Calculated properties

We ran r2SCAN+rVV10 on SnGe<sub>7</sub>Te<sub>8</sub> in R3m and found that its compression modulus is 36 GPa.

When Zr<sub>4</sub>BN<sub>3</sub> in Pm-3m is calculated with DFT-r2SCAN, the compression modulus is 234 GPa.

We ran DFT-r2SCAN on α-strontium disilicide and found that its compression modulus is 64 GPa. Experiment gives it a bulk modulus of 50.3 GPa (SrSi2 type).

When Al<sub>2</sub>Nb<sub>3</sub>C in P4<sub>1</sub>32 is calculated with DFT-r2SCAN, the compression modulus is 199 GPa.

When Ir<sub>5</sub>Rh<sub>3</sub> in P4/mmm is calculated with DFT-r2SCAN, the compression modulus is 342 GPa.

When Zr2MoPd in Fm-3m is calculated with DFT-r2SCAN, the compression modulus is 159 GPa.

We ran DFT-r2SCAN on Sc<sub>8</sub>CN<sub>3</sub> in R-3m and found that its compression modulus is 102 GPa.

We ran DFT-r2SCAN on In<sub>3</sub>AuO<sub>6</sub> in P-1 and found that its compression modulus is 171 GPa.

When ThCuAs2 in P4/nmm is calculated with DFT-r2SCAN, the compression modulus is 108 GPa.

We ran DFT-r2SCAN on VSi in P213 and found that its compression modulus is 189 GPa.

We ran DFT-PBEsol on BiSnLa in Cmcm and found that its compression modulus is 57 GPa.

We ran DFT-r2SCAN on barium zinc oxysulfide in Cmcm and found that its compression modulus is 67 GPa.